Co₄Pt₃Pd (P4/mmm); r2SCAN; lattice constant a: 2.670 Å; lattice constant c: 14.93 Å